Calculated properties

Pt2RbSe3 (R-3m, #166) | r²SCAN+rVV10 | elastic constant (C11): 85.5 GPa | elastic constant (C12): 30.7 GPa | elastic constant (C13): 18.4 GPa | elastic constant (C33): 33.7 GPa | elastic constant (C44): 10.7 GPa | elastic constant (C14): -2.4 GPa
GaRhGe2 (Cmcm, #63) | r²SCAN | elastic constant (C11): 174 GPa | elastic constant (C12): 93.5 GPa | elastic constant (C13): 95.2 GPa | elastic constant (C22): 254 GPa | elastic constant (C23): 59.3 GPa | elastic constant (C33): 181 GPa
IrZnBa3O6 (C2/c, #15) | r²SCAN | elastic constant (C44): 19.3 GPa | elastic constant (C55): 65.6 GPa | elastic constant (C66): 30.2 GPa | elastic constant (C15): 13.6 GPa | elastic constant (C25): -10.4 GPa | elastic constant (C35): -0.2 GPa
IrRhYSi2 (I-4m2, #119) | r²SCAN | elastic constant (C11): 306 GPa | elastic constant (C12): 141 GPa | elastic constant (C13): 101 GPa | elastic constant (C33): 292 GPa | elastic constant (C44): 104 GPa | elastic constant (C66): 145 GPa
InCa2SbO6 (C2/m, #12) | r²SCAN | elastic constant (C44): 76.5 GPa | elastic constant (C55): 76.9 GPa | elastic constant (C66): 44.8 GPa | elastic constant (C15): -4.8 GPa | elastic constant (C25): -8.6 GPa | elastic constant (C35): -22.3 GPa
GaAuLa (P-6m2, #187) | r²SCAN | elastic constant (C11): 156 GPa | elastic constant (C12): 69.3 GPa | elastic constant (C13): 52.5 GPa | elastic constant (C33): 88.9 GPa | elastic constant (C44): 26.6 GPa
C10H16Ag2Br4N4 (P21/c) | r²SCAN+rVV10 | elastic constant (C44): 7.3 GPa | elastic constant (C55): 8.0 GPa | elastic constant (C66): 4.5 GPa | elastic constant (C15): 3.7 GPa | elastic constant (C25): 1.8 GPa | elastic constant (C35): 0.3 GPa
Y3RhIr2In2Sn (Amm2) | r²SCAN | elastic constant (C11): 137 GPa | elastic constant (C12): 102 GPa | elastic constant (C13): 99.2 GPa | elastic constant (C22): 158 GPa | elastic constant (C23): 106 GPa | elastic constant (C33): 152 GPa
C5H4N2O7U (P21/c) | r²SCAN+rVV10 | elastic constant (C11): 43.5 GPa | elastic constant (C12): 31.5 GPa | elastic constant (C13): 31.3 GPa | elastic constant (C22): 112 GPa | elastic constant (C23): 29.5 GPa | elastic constant (C33): 34.7 GPa
GaRhCoSc (F-43m, #216) | r²SCAN | elastic constant (C11): 220 GPa | elastic constant (C12): 107 GPa | elastic constant (C44): 88.7 GPa
ScPSe2S2 (P-1, #2) | r²SCAN+rVV10 | elastic constant (C44): 6.8 GPa | elastic constant (C55): 12.7 GPa | elastic constant (C66): 20.7 GPa | elastic constant (C14): 1.9 GPa | elastic constant (C15): -2.8 GPa | elastic constant (C16): -15.7 GPa
Ag2Mg3La2 (C2/m, #12) | r²SCAN | elastic constant (C11): 75.5 GPa | elastic constant (C12): 42.8 GPa | elastic constant (C13): 33.7 GPa | elastic constant (C22): 72.4 GPa | elastic constant (C23): 36.6 GPa | elastic constant (C33): 63.6 GPa
CrW2V2 (C2/m, #12) | r²SCAN | elastic constant (C46): -15.9 GPa
ordered Sr3As1.5P0.5 (P2_1/c, #14) | r²SCAN+rVV10 | elastic constant (C44): 15.5 GPa | elastic constant (C55): 4.1 GPa | elastic constant (C66): 20.2 GPa | elastic constant (C15): 0.0 GPa | elastic constant (C25): -1.8 GPa | elastic constant (C35): 0.8 GPa
La2Ir5Ga4 (Fmmm) | r²SCAN | elastic constant (C11): 281 GPa | elastic constant (C12): 82.9 GPa | elastic constant (C13): 131 GPa | elastic constant (C22): 203 GPa | elastic constant (C23): 113 GPa | elastic constant (C33): 244 GPa
Sr2ScAlS5 (Cmc21) | r²SCAN | elastic constant (C44): 26.4 GPa | elastic constant (C55): 40.3 GPa | elastic constant (C66): 36.0 GPa
HfZr2Ir2PdAl3 (Amm2) | r²SCAN | elastic constant (C44): 76.6 GPa | elastic constant (C55): 99.4 GPa | elastic constant (C66): 104 GPa
PtFeO2 (R-3m, #166) | r²SCAN+U | elastic constant (C11): 262 GPa | elastic constant (C12): 121 GPa | elastic constant (C13): 137 GPa | elastic constant (C33): 611 GPa | elastic constant (C44): 56.7 GPa | elastic constant (C14): -5.2 GPa
YFeAs2O8 (I-4m2, #119) | r²SCAN+U | elastic constant (C11): 233 GPa | elastic constant (C12): 50.8 GPa | elastic constant (C13): 110 GPa | elastic constant (C33): 338 GPa | elastic constant (C44): 65.0 GPa | elastic constant (C66): 27.8 GPa
SnFeYLa2 (P4/mmm, #123) | r²SCAN | elastic constant (C11): 103 GPa | elastic constant (C12): 33.8 GPa | elastic constant (C13): 34.8 GPa | elastic constant (C33): 102 GPa | elastic constant (C44): 43.0 GPa | elastic constant (C66): 33.7 GPa
Bi2Pd9Y (P4/mmm, #123) | r²SCAN | elastic constant (C11): 195 GPa | elastic constant (C12): 109 GPa | elastic constant (C13): 117 GPa | elastic constant (C33): 188 GPa | elastic constant (C44): 57.3 GPa | elastic constant (C66): 46.9 GPa
Zr4NiP (P4/mcc) | r²SCAN | elastic constant (C11): 207 GPa | elastic constant (C12): 115 GPa | elastic constant (C13): 84.2 GPa | elastic constant (C33): 204 GPa | elastic constant (C44): 74.0 GPa | elastic constant (C66): 23.8 GPa
AgBO2 (silver metaborate) (C2/m, #12) | r²SCAN (remark: elastically unstable) | elastic constant (C46): 8.1 GPa
MgMn3Te4 (P-4m2) | r²SCAN+rVV10 | elastic constant (C11): 59.9 GPa | elastic constant (C12): 27.3 GPa | elastic constant (C13): 36.5 GPa | elastic constant (C33): 51.7 GPa | elastic constant (C44): 16.5 GPa | elastic constant (C66): 7.7 GPa
Al5CoFe4 (P4/mmm, #123) | r²SCAN | elastic constant (C11): 303 GPa | elastic constant (C12): 56.5 GPa | elastic constant (C13): 97.1 GPa | elastic constant (C33): 200 GPa | elastic constant (C44): 104 GPa | elastic constant (C66): 110 GPa
Ta6WRh (Pm-3) | r²SCAN | elastic constant (C11): 405 GPa | elastic constant (C12): 147 GPa | elastic constant (C44): 74.7 GPa
C6H12N6O10Zn (P-1, #2) | r²SCAN+rVV10 | elastic constant (C24): 1.2 GPa | elastic constant (C25): 1.5 GPa | elastic constant (C26): -0.8 GPa | elastic constant (C34): -4.7 GPa | elastic constant (C35): 22.8 GPa | elastic constant (C36): -12.4 GPa
CrCuAsO6 (P4_2nm, #102) | r²SCAN+U | elastic constant (C11): 279 GPa | elastic constant (C12): 197 GPa | elastic constant (C13): 159 GPa | elastic constant (C33): 471 GPa | elastic constant (C44): 64.9 GPa | elastic constant (C66): 218 GPa
C9H8AgN5O3S2 (P2_1, #4) | r²SCAN+rVV10 | elastic constant (C46): 1.3 GPa
PaY3Rb3Se8 (R-3m, #166) | r²SCAN+rVV10 | elastic constant (C11): 74.5 GPa | elastic constant (C12): 20.0 GPa | elastic constant (C13): 18.2 GPa | elastic constant (C33): 53.3 GPa | elastic constant (C44): 18.9 GPa | elastic constant (C14): -7.0 GPa
Al2InRh2NiHf3 (Amm2, #38) | r²SCAN | elastic constant (C44): 73.8 GPa | elastic constant (C55): 90.8 GPa | elastic constant (C66): 99.1 GPa
MoMg3O6 (R3, #146) | r²SCAN | elastic constant (C11): 280 GPa | elastic constant (C12): 110 GPa | elastic constant (C13): 79.8 GPa | elastic constant (C33): 258 GPa | elastic constant (C44): 70.5 GPa | elastic constant (C14): 16.4 GPa